Task: estimate the rev-vdW-DF2 result for orthorhombic Al1 Te3 [Cmcm].
Answer: DOS near EF (about ±0.2 eV) 0.426 states/eV per atom

Q: What does vdW-DF2 give for monoclinic Cd2 Pb3 V1 Zn1 [C2/m] (remark: not the ground state)?
A: The DOS near EF (about ±0.2 eV) is 0.861 states/eV per atom, the spin polarization around the Fermi energy is 36.22 % and the highest spin magnetic moment among all atomic sites is 2.011 Bohr magnetons.

Q: What does LAK give for orthorhombic Ni2 O3 Sr1 [Cmmm]?
A: The DOS near EF (about ±0.2 eV) is 0.299 states/eV per atom and the highest spin magnetic moment among all atomic sites is 0.016 Bohr magnetons.

Q: What does AM05 give for Mn3Ni [Pm-3n]?
A: The DOS near EF (about ±0.2 eV) is 1.357 states/eV per atom.

Q: What does DFT-PBEsol give for tetragonal Co1 Pt1 Si2 Sr2 [P-4m2] (+0.8% equibiaxial strain in (001))?
A: The DOS near EF (about ±0.2 eV) is 0.570 states/eV per atom, the energy relative to the unstrained structure is 1.242 meV/atom and the average of the two in-plane principal stresses (tension taken as positive) is 0.724 GPa.

Task: estimate the DFT-PBEsol result for tetragonal La1 Mg3 Zr2 [P4/mmm].
Answer: DOS near EF (about ±0.2 eV) 1.115 states/eV per atom

Q: What does OFR2 give for rhombohedral Al2 In2 N3 Sb1 [R3m]?
A: The DOS near EF (about ±0.2 eV) is 0.190 states/eV per atom.

Task: estimate the DFT-PBEsol result for orthorhombic Al1 Cu3 Pt2 Ta1 Ti1 [Pmm2].
Answer: DOS near EF (about ±0.2 eV) 0.613 states/eV per atom

Task: estimate the DFT-PBEsol result for hexagonal Ba1 Si1 Zn2 [P6_3/mmc] (keeping the BaLi2Si lattice).
Answer: DOS near EF (about ±0.2 eV) 0.399 states/eV per atom

Q: What does vdW-DF3-opt2 give for monoclinic Ni2 Ta2 Zn3 [C2/m]?
A: The DOS near EF (about ±0.2 eV) is 0.590 states/eV per atom.

Task: estimate the TM result for rhombohedral Cu2 Pt3 [R-3m] (remark: doubtful: the cell isn't fully relaxed).
Answer: DOS near EF (about ±0.2 eV) 0.857 states/eV per atom

Task: estimate the rev-vdW-DF2 result for orthorhombic iridium monoboride [Cmcm] (under biaxial strain of +3% in the (010) plane, other dimensions fixed).
Answer: DOS near EF (about ±0.2 eV) 0.121 states/eV per atom

Q: What does hybrid DFT (HSE06) give for hexagonal Al3 Au1 Ge2 In3 [P-62m] (+1.2% equibiaxial strain in (10-10))?
A: The DOS near EF (about ±0.2 eV) is 0.330 states/eV per atom and the average of the two in-plane principal stresses (tension taken as positive) is 1.378 GPa.

Q: What does SCAN+rVV10 give for hexagonal C2 In1 Sn1 V4 [P-6m2] (keeping the V4C2SnGe lattice)?
A: The DOS near EF (about ±0.2 eV) is 0.591 states/eV per atom.

Task: estimate the DFT (LDA) result for tetragonal Mo1 Pt3 [I4/mmm].
Answer: DOS near EF (about ±0.2 eV) 0.779 states/eV per atom and avg. Fermi velocity vF 4.230 10⁵ m/s

Q: What does vdW-DF2 give for orthorhombic Cr2 Ge1 Mo1 [Ama2] (under biaxial strain of -3% in the (010) plane, other dimensions fixed)?
A: The DOS near EF (about ±0.2 eV) is 0.661 states/eV per atom.